When Sn<sub>3</sub>ZrTe<sub>5</sub>Se<sub>3</sub> [P1, no. 1] is calculated with OFR2 (remark: doubtful: it includes the strain energy of another functional's geometry), the formation energy referenced to the P2/m phases of ZrSn<sub>3</sub>Se<sub>8</sub> and ZrSn<sub>3</sub>Te<sub>8</sub> is 3.150 meV per atom.